Computed values

When the recoil ejection of SiHF from the surface of H-terminated Si(110) (one H per surface Si) after addition of 0.8 HF per nm² (center-of-mass impulse on SiHF along the outward normal, with its Si atom 1.45 Å below the highest atom and 2 Si-Si bonds to the substrate, cell area 1.25 nm², T = 0 K) is calculated with r²SCAN (remark: Bader's method divides the host's own bonds unreliably), the Bader effective charge of the struck silicon atom before momentum transfer is 1.35 e and the pre-recoil average Bader net charge of the silicon atoms bonded to it is 0.66 e.